First-principles data

Compound, Symmetry, System, Functional, Remark, Result
Pd6NiCu, #123, "Ir-for-Ni substitution (Ir_Ni), substituted fraction x = 1/4", DFT (PBEsol), -, electronic density of states near the Fermi level (within about 0.4 eV) 1.385 states/eV per atom; spin polarization P close to the Fermi level -19.81 %; total spin magnetic moment of the cell 6.307 μ_B; largest single-site spin moment (m_max) 0.885 μ_B
Nb6WC2N5, #1, "neutral Nb vacancy (V_Nb) (site 1 of 6), supercell of 28 atoms", DFT (PBEsol), "doubtful: the average over energy may be far from the value at the Fermi level itself, and can even change the other way", electronic density of states near the Fermi level (within about 0.4 eV) 0.312 states/eV per atom
CaIrO3, #63, "Cl-for-O substitution (Cl_O) (4-fold site), substituted fraction x = 1/18", mBEEF, -, electronic density of states near the Fermi level (within about 0.4 eV) 0.506 states/eV per atom
Ba4CuAu2Zn, #8, -, DFT (PBEsol), -, electronic density of states near the Fermi level (within about 0.4 eV) 0.751 states/eV per atom; enthalpy of mixing ΔH_mix from the Pmm2 end members Ba4Au3Zn and Ba4Cu3Zn 0.052 meV per atom
MgAu6, P4/mmm, -, SCAN+rVV10, -, electronic density of states near the Fermi level (within about 0.4 eV) 0.270 states/eV per atom
NbPt6In, #123, "Ta-for-Nb substitution (Ta_Nb), substituted fraction x = 1/4", rev-vdW-DF2, -, electronic density of states near the Fermi level (within about 0.4 eV) 0.385 states/eV per atom
TaNb4Cu4Si4, I4/m, "Fe substituting for Cu, 1 in 8", r2SCAN+rVV10, -, electronic density of states near the Fermi level (within about 0.4 eV) 0.362 states/eV per atom; spin polarization P close to the Fermi level -12.82 %; total spin magnetic moment of the cell 2.807 μ_B; largest single-site spin moment (m_max) 2.489 μ_B
Zn8InGa3Mg4, #2, -, N12, -, electronic density of states near the Fermi level (within about 0.4 eV) 0.331 states/eV per atom
PtAu2Zn, P4/mmm, "neutral Au vacancy, 32-atom cell", DFT-LDA, -, electronic density of states near the Fermi level (within about 0.4 eV) 0.220 states/eV per atom
Mg3ScZn8, #156, "neutral Zn vacancy (V_Zn) (site 1 of 4), supercell of 36 atoms", DFT (PBEsol), -, electronic density of states near the Fermi level (within about 0.4 eV) 0.357 states/eV per atom
Ti2AlN, #160, -, MS-B86bl, -, electronic density of states near the Fermi level (within about 0.4 eV) 0.427 states/eV per atom
AlB2, #191, "Cu-for-Al substitution (Cu_Al), substituted fraction x = 1/18", HSE06 hybrid DFT, -, electronic density of states near the Fermi level (within about 0.4 eV) 0.085 states/eV per atom